First-principles data

Task: estimate the DFT-PBEsol result for the band of the O-H stretch of weakly hydrogen-bonded OH bonded to Hf and Si (one mode per cell) at the reacting site after the step (O)2HfCl2* + H2O → (O)2HfCl(OH)* + HCl (earlier: HfCl4 binds at O-H and loses Cl as HCl, then the grafted group loses Cl as HCl to another O-H) on OH-terminated amorphous SiO2 (4.1 OH nm⁻²) (1.5 nm² supercell) (remark: one small patch, and a learned potential made the glass; the product may have lower forms).
Answer: mean length of the stretching bonds 0.986 Å

Task: estimate the DD-PBE0 on HSE06 geometries result for vanadium (V, which isn't a vacancy) on Hf's site in HfSiO4 [I41/amd] (charge -2, spin 3/2, about C2v symmetry, nucleus: Si with 4 O at 1.60 to 1.64 Å, 3.73 Å from the atom with the most spin, mean of 2 alike) (remark: the isotropic part lacks core polarization).
Answer: isotropic ²⁹Si hyperfine coupling a -5.12 MHz and axial ²⁹Si hyperfine coupling b (A∥ = a + 2b) -0.47 MHz

Q: What does DFT-r2SCAN give for an O atom (bonded to 4 Zn; 3.02 Å from the defect) at an O vacancy holding two H (charge +2; as one H on metal and a hydroxyl; the missing O was bonded to 1 In and 3 Zn; nearest metals In at 1.9 Å, Zn at 2.2 Å, Zn at 2.2 Å, Zn at 2.3 Å and In at 3.3 Å) in amorphous In-Zn oxide (In:Zn = 1:3) (remark: such values missed their lab check; a learned potential made the glass)?
A: The quadrupole coupling C_Q of ¹⁷O is 2.14 MHz and the field-gradient asymmetry η is 0.58.

Task: estimate the HSE06-D3(BJ)//r2SCAN+rVV10 result for the reaction GeH4(g) → GeH3* + H* (dissociative adsorption) at two neighbouring top atoms (bare C and bare C) on otherwise H-terminated 4H-SiC(000-1) (surface cell area 0.98 nm²) (remark: r2SCAN+rVV10 missed its lab check on barriers; a lower path may exist; a spin crossing wasn't calculated; its electronic state is in doubt; the saddle covers only part of the step).
Answer: activation barrier (from the adsorbed state) 0.10 eV, transition-state energy (relative to the separated reactants) -0.27 eV, reverse barrier 4.21 eV and overall barrier (largest rise from any state to a later one) 0.10 eV

Q: What does DFT-r2SCAN give for Co on Si's site in NiSi2 [Fm-3m] (rich limits set by the pure elements or spontaneous vacancies, ignoring other compounds) (remark: not checked against measurements)?
A: The solution energy (Ni-rich, Co from bulk Co) is -0.46 eV and the solution energy (Si-rich, Co from bulk Co) is -0.29 eV.

Task: estimate the DFT-r2SCAN result for an O vacancy near the SiO2/strained-Si0.5Ge0.5(001) interface, strain set by Si (2.0 Å into the amorphous SiO2 from interface 1, total charge 0, reaction: Si-Si + H2 → Si-H + H-Si) (remark: one path at one site in one model; may include a change elsewhere in the stack; not checked against measurements).
Answer: energy of the initial state relative to the neutral site alone and H2 in the gas 0.21 eV, energy of the transition state relative to the neutral site alone and H2 in the gas 2.01 eV and energy of the final state relative to the neutral site alone and H2 in the gas -0.34 eV

Q: What does ωB97X-D3(BJ) give for the gas-phase reaction CoCp(CO)2 + SiH(OSiH3)3 → CoH(CO)2 + Si(OSiH3)3(cyclo[CHCHCHCHCH]) (second reactant: a molecular model of a hydride; surface modeled: silica)?
A: The reaction entropy at 298 K and 1 bar is 32.9 J/(mol K) and the zero-point contribution to the reaction enthalpy is -15.4 kJ/mol.

Q: What does binary-encounter-Bethe (BEB) theory on G0W0 levels//ωB97X-D3(BJ) give for gaseous BMe2(CH2tBu) (name: dimethyl(neopentyl)borane) (remark: this method missed its lab check)?
A: The peak total electron-impact ionization cross section is 23.4 Å².